Computed values

| Crystal | Case | Method | Remark | Result |
|---|---|---|---|---|
| lone S atom on a substrate-free monolayer of hexagonal BN with one vacant N site | the relaxed defect's two sides differ, and one is called the upper | RPBE-D3(0) on r2SCAN+rVV10 geometries | r2SCAN+rVV10 missed the one such barrier measured; partly strain, at r2SCAN+rVV10's lattice constant | transition-state energy E_TS for penetration (isolated-atom reference) -3.45 eV; energy relative to an adatom on the pristine sheet (at the transition state for passing through) -2.73 eV |
| Mo/1H-MoSe2 monolayer with one upper-face Se monovacancy (one Mo atom, no substrate) | - | RPBE on r2SCAN+rVV10 geometries | the same calculation in r2SCAN+rVV10 missed its lab check; the top is a crossing of two electronic states | relative energy of the permeation transition state (reference: isolated atom) -0.49 eV; transition-state energy for passing through the sheet, relative to an adatom on the pristine sheet -0.02 eV |
| one W atom on free-standing pristine monolayer 1H-MoS2 | - | rev-vdW-DF2 on r2SCAN+rVV10 geometries | the same calculation in r2SCAN+rVV10 missed its lab check | relative energy of the permeation transition state (reference: isolated atom) -1.00 eV |
| isolated Hf atom on a suspended pristine 1H-WSe2 monolayer | - | RPBE on r2SCAN+rVV10 geometries | the same calculation in r2SCAN+rVV10 missed its lab check; the highest hop lies on one face, not in the crossing | relative energy of the permeation transition state (reference: isolated atom) -0.58 eV |
| single Ti atom on freestanding 1T-ZrS2 monolayer with one S vacancy in the top S layer | - | HSE06+rVV10 on r2SCAN+rVV10 geometries | the same calculation in r2SCAN+rVV10 missed its lab check; may not be converged | relative energy of the permeation transition state (reference: isolated atom) -2.62 eV; transition-state energy for passing through the sheet, relative to an adatom on the pristine sheet 1.62 eV |
| single Pd atom on unsupported 1H-phase MoS2 monolayer with one substitutional O at an upper-face S site | - | rev-vdW-DF2 on r2SCAN+rVV10 geometries | the same calculation in r2SCAN+rVV10 missed its lab check; the top is a crossing of two electronic states | relative energy of the permeation transition state (reference: isolated atom) 2.99 eV; transition-state energy for passing through the sheet, relative to an adatom on the pristine sheet 5.34 eV |
| Sn atom adsorbed on divacancy-defective free-standing graphene | - | r2SCAN+rVV10 | this method missed its lab check; the highest hop lies on one face, not in the crossing | relative energy of the permeation transition state (reference: isolated atom) -1.80 eV; transition-state energy of through-layer migration, bulk tin as reference 1.59 eV; transition-state energy for passing through the sheet, relative to an adatom on the pristine sheet -1.34 eV |
| single Mo atom on free-standing graphene with a six-atom vacancy (one ring removed) whose 6 edge atoms are each terminated by one H | - | RPBE on r2SCAN+rVV10 geometries | the same calculation in r2SCAN+rVV10 missed its lab check | relative energy of the permeation transition state (reference: isolated atom) 2.01 eV; transition-state energy for passing through the sheet, relative to an adatom on the pristine sheet 1.84 eV |
| Ta on free-standing 1L h-BN with an H-passivated single-ring hexavacancy, one H on each of its 6 edge atoms | - | RPBE on r2SCAN+rVV10 geometries | the same calculation in r2SCAN+rVV10 missed its lab check | relative energy of the permeation transition state (reference: isolated atom) -0.55 eV; transition-state energy for passing through the sheet, relative to an adatom on the pristine sheet -0.45 eV |
| one Au adatom on free-standing monolayer h-BN with a four-atom hole (one N and its three neighbours) whose 6 rim atoms are replaced by O | - | RPBE on r2SCAN+rVV10 geometries | the same calculation in r2SCAN+rVV10 missed its lab check | relative energy of the permeation transition state (reference: isolated atom) 1.84 eV; transition-state energy for passing through the sheet, relative to an adatom on the pristine sheet 1.65 eV |
| one Na atom on free-standing pristine monolayer 1T-HfSe2 | - | RPBE on r2SCAN+rVV10 geometries | the same calculation in r2SCAN+rVV10 missed its lab check; may not be converged | relative energy of the permeation transition state (reference: isolated atom) 2.11 eV |
| one Mo atom on a perfect GaSe monolayer without a substrate | - | HSE06+rVV10 on r2SCAN+rVV10 geometries | the same calculation in r2SCAN+rVV10 missed its lab check; the top is a crossing of two electronic states | relative energy of the permeation transition state (reference: isolated atom) -0.38 eV |
| lone potassium atom on a free-standing one-layer GaSe membrane with one missing Se atom in the top face | - | RPBE on r2SCAN+rVV10 geometries | the same calculation in r2SCAN+rVV10 missed its lab check; may not be converged | relative energy of the permeation transition state (reference: isolated atom) 1.48 eV; transition-state energy for passing through the sheet, relative to an adatom on the pristine sheet 2.28 eV |
| one Cu atom on a perfect InSe monolayer without a substrate | - | RPBE on r2SCAN+rVV10 geometries | the same calculation in r2SCAN+rVV10 missed its lab check; may not be converged | relative energy of the permeation transition state (reference: isolated atom) -0.47 eV |
| one Mn atom on a free-standing trigonal-prismatic (1H) MoSe2 monolayer lacking one Se atom in the upper face and the Se atom directly beneath it | - | HSE06+rVV10 on r2SCAN+rVV10 geometries | the same calculation in r2SCAN+rVV10 missed its lab check; the top is a crossing of two electronic states | relative energy of the permeation transition state (reference: isolated atom) -0.43 eV; transition-state energy for passing through the sheet, relative to an adatom on the pristine sheet 0.24 eV |
| one Sb atom on a free-standing trigonal-prismatic (1H) WS2 monolayer lacking one S atom in the upper face and the S atom directly beneath it | - | rev-vdW-DF2 on r2SCAN+rVV10 geometries | the same calculation in r2SCAN+rVV10 missed its lab check | relative energy of the permeation transition state (reference: isolated atom) 1.82 eV; transition-state energy for passing through the sheet, relative to an adatom on the pristine sheet 2.11 eV |
| isolated Hf atom on substrate-free single-layer h-BN with a 21.8° misorientation tilt boundary of pentagons and heptagons having homonuclear B-B bonds | - | rev-vdW-DF2 on r2SCAN+rVV10 geometries | the same calculation in r2SCAN+rVV10 missed its lab check; an electronic state is unsure | relative energy of the permeation transition state (reference: isolated atom) 1.05 eV; transition-state energy for passing through the sheet, relative to an adatom on the pristine sheet 1.82 eV |
| one Y atom on a free-standing trigonal-prismatic (1H) NbS2 monolayer lacking one S atom in the upper face and the S atom directly beneath it | - | RPBE on rev-vdW-DF2 geometries | the same calculation in r2SCAN+rVV10 missed its lab check | relative energy of the permeation transition state (reference: isolated atom) -4.08 eV; transition-state energy for passing through the sheet, relative to an adatom on the pristine sheet 2.32 eV |
| one Pt atom on free-standing graphene with a six-atom hole (one ring) whose 6 rim atoms each carry one F | - | RPBE on r2SCAN+rVV10 geometries | the same calculation in r2SCAN+rVV10 missed its lab check | relative energy of the permeation transition state (reference: isolated atom) 0.37 eV; transition-state energy for passing through the sheet, relative to an adatom on the pristine sheet 1.46 eV |
| single Ir atom on suspended graphene with a one-ring pore (six C atoms removed) and O substituted at its 6 rim sites | - | RPBE on r2SCAN+rVV10 geometries | the same calculation in r2SCAN+rVV10 missed its lab check | relative energy of the permeation transition state (reference: isolated atom) 0.69 eV; transition-state energy for passing through the sheet, relative to an adatom on the pristine sheet 1.34 eV |
| single Mg atom on freestanding 1T-TiS2 monolayer with one S vacancy in the top S layer | - | r2SCAN+rVV10 | this method missed its lab check | relative energy of the permeation transition state (reference: isolated atom) -0.38 eV; transition-state energy of through-layer migration, bulk magnesium as reference 1.44 eV; transition-state energy for passing through the sheet, relative to an adatom on the pristine sheet 2.47 eV |
| one Cd atom on free-standing pristine monolayer 1T-HfSe2 | - | r2SCAN+rVV10 | this method missed its lab check; may not be converged | relative energy of the permeation transition state (reference: isolated atom) 3.61 eV; transition-state energy of through-layer migration, bulk cadmium as reference 4.94 eV |
| Ir single atom + 2 V_Se2 (adjacent columns) in free-standing 1H-WSe2 monolayer | - | HSE06+rVV10 on r2SCAN+rVV10 geometries | the same calculation in r2SCAN+rVV10 missed its lab check; the top is a crossing of two electronic states | relative energy of the permeation transition state (reference: isolated atom) -6.15 eV; transition-state energy for passing through the sheet, relative to an adatom on the pristine sheet -3.64 eV |
| free-standing monolayer 1H-MoS2 with one Re_Mo substitutional defect and one adsorbed Sb atom | - | RPBE on r2SCAN+rVV10 geometries | the same calculation in r2SCAN+rVV10 missed its lab check; may not be converged | relative energy of the permeation transition state (reference: isolated atom) 5.79 eV; transition-state energy for passing through the sheet, relative to an adatom on the pristine sheet 5.59 eV |
| Mo adatom on free-standing h-BN monolayer containing a four-atom nanopore (one N and its three nearest neighbours) with one H attached to each of its 6 rim atoms | - | rev-vdW-DF2 on r2SCAN+rVV10 geometries | the same calculation in r2SCAN+rVV10 missed its lab check | relative energy of the permeation transition state (reference: isolated atom) 0.82 eV; transition-state energy for passing through the sheet, relative to an adatom on the pristine sheet 1.08 eV |
| single iron adatom on suspended monolayer PtSe2 (1T polytype) without defects | - | HSE06+rVV10 on r2SCAN+rVV10 geometries | the same calculation in r2SCAN+rVV10 missed its lab check; may not be converged | relative energy of the permeation transition state (reference: isolated atom) -1.44 eV |
| one Cu atom on free-standing monolayer 1H-MoS2 with one Mo vacancy | - | rev-vdW-DF2 on r2SCAN+rVV10 geometries | the same calculation in r2SCAN+rVV10 missed its lab check; the saddle is unconfirmed | relative energy of the permeation transition state (reference: isolated atom) -4.73 eV; transition-state energy for passing through the sheet, relative to an adatom on the pristine sheet -3.37 eV |
| one Cl atom on free-standing graphene with a six-atom hole (one ring) whose 6 rim atoms each carry one H | - | r2SCAN+rVV10 | not checked against measurements; roughly relaxed, and needn't be a minimum or a saddle | energy relative to the free atom (held at the neck of the widest channel) 0.61 eV |
| one Mo atom on free-standing pristine monolayer 1H-MoS2, at 4% biaxial tension | - | RPBE on r2SCAN+rVV10 geometries | the same calculation in r2SCAN+rVV10 missed its lab check; may not be converged | relative energy of the permeation transition state (reference: isolated atom) -0.98 eV |
| isolated Mg atom on unsupported graphene with a divacancy whose rim has 4 C sites occupied by O | - | HSE06+rVV10 on r2SCAN+rVV10 geometries | the same calculation in r2SCAN+rVV10 missed its lab check; the top is a crossing of two electronic states; may not be converged | relative energy of the permeation transition state (reference: isolated atom) -0.45 eV; transition-state energy for passing through the sheet, relative to an adatom on the pristine sheet -0.28 eV |
| single Ag atom on suspended 1H-MoS2 monolayer with a 21.8° 5-7 tilt grain boundary having S-S bonds | - | r2SCAN+rVV10 | this method missed its lab check; the path didn't fully converge | relative energy of the permeation transition state (reference: isolated atom) -0.54 eV; transition-state energy of through-layer migration, bulk silver as reference 2.63 eV; transition-state energy for passing through the sheet, relative to an adatom on the pristine sheet 0.33 eV |
| single K atom on freestanding 1T-PtSe2 monolayer with one Se vacancy in the top Se layer | - | r2SCAN+rVV10 | this method missed its lab check; may not be converged | relative energy of the permeation transition state (reference: isolated atom) 1.37 eV; transition-state energy of through-layer migration, bulk potassium as reference 2.29 eV; transition-state energy for passing through the sheet, relative to an adatom on the pristine sheet 3.40 eV |